α-cristobalite SiO2(101) with 4.9 single silanols per nm², band of the O-H stretch of weakly hydrogen-bonded OH bonded to Si (the lower in wavenumber of 2 such; one mode per cell) at the reacting site before the step In-O-H* + HfCl4 → In-O-HfCl3* + HCl (earlier: InMe3 binds at O-H and loses Me as CH4, then H2O replaces the grafted group's Me with OH, releasing CH4 (twice)), 1.6 nm² cell / PBEsol / mean length of the stretching bonds: 0.985 Å
iron cluster containing 4 atoms, supported on cobalt(0001), lowest total energy among the structures sampled, no cluster-surface reaction / RPBE (remark: the same calculation in r2SCAN+rVV10 missed its lab check) / binding energy per atom against isolated adatoms (positive if bound): 0.23 eV / energy to detach one atom as an isolated adatom: 0.37 eV / energy per atom relative to the bulk metal: 0.61 eV / binding energy per atom against free atoms (positive if bound): 3.66 eV / energy to split into adsorbed clusters of 2 and 2 atoms: 0.66 eV